{"compound": "clean Mo(110) surface", "system": "surface Mo atom (bonded to 10 Mo, and to C and O of the adsorbate; 0.1 Å above the adsorbate-free surface's top heavy atom) beside intact adsorbed tBuCOOH, coverage 0.89 per nm²", "method": "r2SCAN ΔSCF on r2SCAN+rVV10 geometries", "remark": "its lab check passed, but had no case like this", "BE(Mo 3d5/2) relative to the Fermi edge with single-line experimental calibration [eV]": 227.79, "ΔEB(Mo 3d5/2) relative to the substrate line [eV]": -0.11, "initial-state term of ΔEB(Mo 3d5/2) relative to the substrate line [eV]": 0.02, "Mo 3d5/2 final-state shift vs. the substrate line [eV]": -0.13}